Calculations on GaHgCl4 (C2/m, No. 12) with HSE06 yield a calculated bandgap of 3.76 eV.